DFT results

| Compound | Case | Functional | Remark | Result |
|---|---|---|---|---|
| free-standing ZrO2 slab (parent phase: polar orthorhombic Pca21, orientation: (111), cation layers: 5) | polar axis [001], F-substituted surfaces, 4 O per 46 Å² on each face exchanged for 2 F apiece | r2SCAN+rVV10 | not checked against measurements | average metal–oxygen bond distance for O bonded to 3 cations at the negatively poled surface 2.12 angstrom; Bader charge averaged over O atoms bound to 3 cations on the face with negative polarization charge -1.29 e; average metal–oxygen bond distance for O bonded to 4 cations at the negatively poled surface 2.18 angstrom; Bader charge averaged over O atoms bound to 4 cations on the face with negative polarization charge -1.32 e |
| freestanding HfO2 membrane with (001) faces and 6 cation layers, derived from the centrosymmetric Pbcn polymorph | Miller indices referred to a 4.9 × 5.7 × 5.2 Å cell, 2 H2O adsorbed per 28 Å² surface cell on each side | r2SCAN+rVV10 | not checked against measurements | average bond length of 3-fold coordinated surface O 2.08 angstrom; average Bader charge on surface O atoms bonded to 3 cations -1.33 e; average bond length d_avg between surface OH and its 1 coordinating cation 2.04 angstrom; avg. OH Bader charge (at the surface, bound to 1 cation) -0.67 e; ⟨d_M–OH⟩ for surface μ_2-OH 2.12 angstrom; average q_Bader of surface OH bound to 2 cations -0.68 e |
| free-standing Hf0.5Zr0.5O2 slab (parent phase: polar orthorhombic Pca21, orientation: (111), cation layers: 5) | [001] polar axis, Hf and Zr on alternating atomic planes, H2O adsorbed on both surfaces at 4 per 45 Å² each | r2SCAN+rVV10 | not checked against measurements | average metal–oxygen bond distance for O bonded to 3 cations at the negatively poled surface 2.11 angstrom; Bader charge averaged over O atoms bound to 3 cations on the face with negative polarization charge -1.32 e; average metal–oxygen bond distance for O bonded to 4 cations at the negatively poled surface 2.18 angstrom; Bader charge averaged over O atoms bound to 4 cations on the face with negative polarization charge -1.35 e; mean M–(μ_1-OH) distance on the P− side 2.07 angstrom; Bader charge averaged over OH species bonded to 1 cation at the surface with negative bound charge -0.67 e |